[MACE-MPA-0 (machine-learned potential)] tetragonal CaNiSiGe₂ (I4mm), (100) surface plane, film 8.4 angstroms in thickness: γ_surf = 0.73 J/m^2
[DFT-HSE06] rhombohedral ordered MgSe₀.₂₅Te₀.₇₅ (R3m), (112̄0) surface plane, film 4.5 angstroms in thickness: calculated lowest direct band-gap energy E_dir = 3.797 eV